Calculated properties

| crystal | space group | system | method | result |
|---|---|---|---|---|
| MgYCu2 | P63/mmc | 5 GPa | PBEsol | DOS near EF (about ±0.2 eV) 0.726 states/eV per atom |
| B4NP2Sb | P3m1 | - | LDA | DOS near EF (about ±0.2 eV) 0.121 states/eV per atom |
| BaIrPb | P4/nmm | 4 GPa | LDA | DOS near EF (about ±0.2 eV) 0.700 states/eV per atom |
| Mo2CrPdN | P4/mmm | - | LDA | DOS near EF (about ±0.2 eV) 0.969 states/eV per atom; largest local magnetic moment (spin contribution) 0.000 μ_B |
| LaMnNP | P4/nmm | (001) biaxial strain, ε = +1.5% | LDA | DOS near EF (about ±0.2 eV) 0.544 states/eV per atom; spin polarization ratio near the Fermi energy 3.02 %; largest local magnetic moment (spin contribution) 0.337 μ_B |
| W2FeB2 | P4/mbm | - | PBEsol+SOC | DOS near EF (about ±0.2 eV) 0.498 states/eV per atom; largest local magnetic moment (spin contribution) 1.509 μ_B; magnitude of the largest atomic orbital magnetic moment 0.105 μ_B |
| TaNi2Al5 | I4/mmm | - | PBEsol | DOS near EF (about ±0.2 eV) 0.290 states/eV per atom; Hill-averaged shear modulus GH 91.26 GPa; E_Hill 227.6 GPa; elastic stiffness coefficient c11 269.1 GPa; elastic stiffness coefficient c12 72.58 GPa; elastic stiffness coefficient c13 108.0 GPa |
| MgCu5Sn | P4/mmm | - | r2SCAN | DOS near EF (about ±0.2 eV) 0.305 states/eV per atom |
| BeCu2PbSe4 | I-42m | - | MS0 | DOS near EF (about ±0.2 eV) 0.331 states/eV per atom |
| NbRe2S4Se2 | P3m1 | - | BEEF-vdW | DOS near EF (about ±0.2 eV) 0.742 states/eV per atom |
| ZrW3Si2 | Fmm2 | - | PBEsol+SOC | DOS near EF (about ±0.2 eV) 0.775 states/eV per atom |
| Pd6Cu2B | Fm-3m | - | r2SCAN+rVV10 | DOS near EF (about ±0.2 eV) 0.515 states/eV per atom |